compound & space group & case & functional & surface energy per unit area [J/m²] \\
\hline
B20 CoSi & - & (1 1 0) facet, no spin & r²SCAN & 2.2 \\
inverse spinel Zn2SnO4 & Imma, #74 & (1 1 0) facet & r²SCAN & 1.2 \\
Ca4Au5Ge3 & P-6m2, #187 & (20-21) facet & r²SCAN & 0.8 \\
V-phase Sc2AlSi2 & - & (1 0 0) facet & r²SCAN & 1.4 \\
Ba5Sb2O2 & Ima2, #46 & (1 0 1) facet & r2SCAN+rVV10 & 0.6 \\
BaCaCrF7 & P2_1/c, #14 & (1 0 0) facet & r2SCAN+U & 0.5 \\
SrMnAsF & P4/nmm & (114) surface & r²SCAN & 0.8 \\
Ti6VO12 & R-3, #148 & (0001) facet & r²SCAN & 1.0 \\
ScHfSn & P6_3/mmc, #194 & (10-12) facet & GGA-PBEsol & 1.5 \\
ScNb4C4 & I4/m, #87 & (3 1 0) facet & r²SCAN & 2.0 \\
KNaSe & Pnma, #62 & (1 0 0) facet & r2SCAN+rVV10 & 0.4 \\
Ti3BiTe & P4/nmm, #129 & (0 0 1) facet & r²SCAN & 0.1 \\